Simulation summary

- S5 Se5 Sn3 Zr2 (Cm, no. 8), 2D form, 1L nanosheet: HSE06+D3(BJ) electron affinity 5.71 eV
- (010)-oriented Au1 Li1 P2 surface (C2/m, no. 12), 4.8 Å slab: hybrid DFT (HSE06) electron affinity 3.06 eV
- InGeTe3 (P21/m), (010) surface, 8.5 Å film: WC work function 4.90 eV
- La2PbI2 (P-3m1), sheet, 1 layer: DFT-LDA E_vac − E_VBM 4.69 eV